Simulation summary

- PbHf4SnN3 in R3m: r2SCAN E_f -1.3 eV/atom
- CuHf4S8 in P3m1: r2SCAN E_f -1.6 eV/atom
- LiW4Si9P15 in Cmc21, non-spin-polarized: r2SCAN+rVV10 E_f -0.3 eV/atom
- Sc6Nb2C7 in Fm-3m: r2SCAN E_f -0.7 eV/atom